| compound | functional | result |
|---|---|---|
| I-42m Cu2HgSiTe4(110) on Ama2 Sr2GeSe4(100) | r2SCAN+rVV10 with HSE06 band edges | valence band offset E$_v$(Cu$_2$HgSiTe$_4$) − E$_v$(Sr$_2$GeSe$_4$) 0.777 eV; conduction band offset E$_c$(Cu$_2$HgSiTe$_4$) − E$_c$(Sr$_2$GeSe$_4$) -1.16 eV |
| P-4m2 InGaAs2(100) [zincblende (110)] on P4mm BaTiO3(100) | r2SCAN+rVV10 with HSE06 band edges | valence band offset E$_v$(InGaAs$_2$) − E$_v$(BaTiO$_3$) 2.56 eV; conduction band offset E$_c$(InGaAs$_2$) − E$_c$(BaTiO$_3$) -0.166 eV |